DFT results

silanol-terminated SiO2(101) in the α-cristobalite structure, α_OH = 4.9 OH/nm² (single silanols only), reaction O-Zr(NMe2)3* → O-Zr(NMe2)(NMeCH2)* + HNMe2 (hydrogen transfer between ligands; following O-H* + Zr(NMe2)4 → O-Zr(NMe2)3* + HNMe2; the grafted Zr is bonded to one O and one OH of the surface), 1.63 nm² cell | r2SCAN+rVV10 | H-N distance at the transition state (a bond that the reaction forms): 1.35 Å | Zr-C distance at the transition state (a bond that the reaction forms): 2.38 Å | C-H distance at the transition state (a bond that the reaction breaks): 1.45 Å | Zr-N distance at the transition state (a bond that the reaction breaks): 2.23 Å | lower bound on the transition state's imaginary frequency: 1403 cm-1